DFT results

second transition state for Y–O bond cleavage in YCl$_{2}$(H$_{2}$O)-OY(OH)$_{2}$(H$_{2}$O) (Y$_{2}$O$_{3}$ cluster model) by H$_{3}$PO$_{4}$ in aqueous solution, 3 further explicit waters, etchant at 1 mol/L, a path on which the metal first binds the new group; at this point: Y-O forms by B3LYP-D4/C-PCM → length of the Y–O bond to the leaving group 2.264 angstrom, magnitude of the unstable-mode frequency 105 1/cm, forming Y–O bond distance 3.210 angstrom, angle between the incoming and leaving groups at the reaction center 81 °